Simulation summary

1. ThIrSi₃ in #107, iridium-193 Mössbauer spectra: r²SCAN quadrupole splitting (Ir) -0.67 mm/s, field gradient Vzz (Ir) -4.34 ×10²¹ V/m², field gradient's asymmetry (Ir) 0.00
2. Ca₂PtGa₃ in #194: r²SCAN field gradient Vzz (Pt) -0.65 ×10²¹ V/m², field gradient's asymmetry (Pt) 0.00
3. AgSb₂F₁₂ in #2: r²SCAN+rVV10 rms displacement along one axis at 298 K (Ag) 0.122 Å, rms displacement along one axis at 298 K (Sb) 0.116 Å, rms displacement along one axis at 298 K (F) 0.154 Å
4. Ba2ZnSi2O7 in C2/c, O vacancy, site 8f at 0.2 0.16 0.76, in the growth that favours it most: r²SCAN with HSE06 band edges (remark: further charges may be stable) formation energy with Fermi level at valence band top (charge +2) -3.56 eV, formation energy with Fermi level at valence band top (charge +1) -0.57 eV
5. InSb3S6 in P21/m: r²SCAN + SOC (remark: The undoped crystal's own electrons and holes change the coefficient by 10 μV/K or more up to 10¹⁸ per cm³ at 900 K, and the second set's often at heavier doping and lower temperature too. Those values hang on the gap, and on giving electrons and holes the same relaxation time. r2SCAN usually makes a gap too narrow. HSE06 gives these bands a gap of 1.73 eV) undoped Seebeck coefficient (best conducting, 600 K) -664 μV/K, undoped Seebeck coefficient (second, 600 K) 1004 μV/K, undoped Seebeck coefficient (third, 600 K) 329 μV/K, undoped Seebeck coefficient (third, 900 K) 177 μV/K
6. MoNiPt₂ in #59: r²SCAN field gradient Vzz (Pt) -3.88 ×10²¹ V/m², field gradient's asymmetry (Pt) 0.46
7. YPtSn₂ in #63: r²SCAN field gradient Vzz (Pt) 5.96 ×10²¹ V/m², field gradient's asymmetry (Pt) 0.87
8. ScP₃O₉ in #9, at a temperature of 300 K: r²SCAN lattice thermal conductivity 2.1 W/(m K), isotopically pure lattice thermal conductivity 2.1 W/(m K), lattice thermal conductivity in 100 nm grains 1.7 W/(m K), lattice thermal diffusivity 1.1 mm²/s, heat capacity weighted anharmonic linewidth percent of frequency 2.3